Calculated properties

compound; symmetry; system; theory; formation energy [eV]
Cu9Co3B8O24; P1, no. 1; neutral Va(O), O-rich; r2SCAN+U; 2.88
TmCu4Ag; F-43m, no. 216; neutral Va(Cu), Cu-rich; DFT (r2SCAN); 1.14
Pd4Cu5Si; P-1, no. 2; neutral Va(Cu), Cu-rich; DFT (r2SCAN); 0.86
AgCu2SbSe4; I-42m, no. 121; neutral Va(Cu), Cu-rich; DFT (r2SCAN); 0.47
Cs2Ag2TiTe4; C222; neutral Ag vacancy, Ag-rich; r2SCAN+rVV10; 1.10
Tb5HgSe4; I4/m, no. 87; neutral Va(Se), Se-rich; r2SCAN+rVV10; 4.88
LaTiN2; Pmmn, no. 59; neutral Va(N), N-rich; DFT (r2SCAN); 3.24
Al2SiTe; I-42d; neutral Te vacancy, Te-rich; DFT (r2SCAN); 3.97
V3Si2O8; Cmce, no. 64; neutral Va(Si), Si-rich; DFT (r2SCAN); 4.97
NiAgSn2; P-3m1, no. 164; neutral Va(Sn), Sn-rich; r2SCAN+rVV10; 2.26
NaFeN; P63mc; neutral N vacancy, N-rich; DFT (r2SCAN); 2.29
La6Ge3N2; I4/mmm, no. 139; neutral Va(N), N-rich; DFT (r2SCAN); 3.10
La2MgTiO6; P21/c; neutral O vacancy, O-rich; r2SCANh; 6.58
Rb2SiS3; C2/m; neutral Si vacancy, Si-rich; r2SCAN+rVV10; 3.80
DyZrN2; R-3m; neutral N vacancy, N-rich; DFT (r2SCAN); 4.30
Y2SiS; I4_1/amd, no. 141; neutral Va(S), S-rich; DFT (r2SCAN); 5.07